With r2SCAN molecular dynamics, we obtain for one impact of a neutral 25 eV Cl atom on Si(100)-(2×1), with one Br on each dimer atom (incident along the normal, on a line that passes 0.93 Å from Br 2.1 Å above the top and 0.70 Å from Si at the top, slab at 0 K) (remark: one trajectory, not a mean) a kinetic energy of the atoms that stay (at the run's end, after 447 fs) of 6.04 eV, a gain in potential energy (at the run's end, after 447 fs) of 7.21 eV and an energy carried off by the damping that stands for the surrounding solid (at the run's end, after 447 fs) of 5.48 eV.